First-principles data

Task: estimate the PBEsol ΔSCF on r2SCAN+rVV10 geometries result for an F atom (in a molecule with no bond to the surface; bonded to Cl; one of 2 alike) of intact adsorbed ClF3 on amorphous Al2O3 surface with F at an areal density of 7.2 atoms/nm² (coverage 0.90 × 10¹⁴ cm⁻²) (remark: its lab check passed, but had no case like this; one small patch, and a learned potential made the glass; the surface is metastable, as it has a lower form; partly dissociated, with a bond stretched by over 18%; a bond of the surface opens; less sure, as electrons probably drifted into a level that the hole pulls down).
Answer: BE(F 1s) relative to E_vac of the surface prior to adsorption (single-line experimental calibration) 693.81 eV

Q: What does r2SCAN+rVV10 give for a free-standing (101) film of 8 cation layers cut from polar orthorhombic (Pca21) HfO2 (polar axis c, with 2 × (OH⁻ added on the positive face and H⁺ added on the negative face) per 36 Å² cell) (remark: not checked against measurements; includes the effect of the field from its faces' net charge)?
A: The excess stress per surface in the direction of the 5.01 Å cell edge (positive values tensile) is 1.17 N/m, the half the slab's total excess 2D stress perpendicular to the 5.01 Å lattice vector (tensile positive) is 6.03 N/m and the magnitude of the excess shear force per unit length per face along the 5.01 Å cell edge is 1.94 N/m.